Simulation summary

According to rev-vdW-DF2, CHCHO adsorbed on the Mo(111) surface has a net Bader charge on the adsorbate of -1.03 e, a work function change on adsorption (one adsorbate per 1.2 nm²) of -0.08 eV and a highest harmonic wavenumber of the adsorbate of 2951 cm-1. According to GGA-PBEsol, perovskite KNbO3 ((001) film at -1% biaxial strain, space group Cm) (remark: not checked against measurements; functionals give different space groups) has a strain energy relative to the stress-free cell of 4.9 meV per formula unit and a mean in-plane stress (positive if tensile) of -1.4 GPa.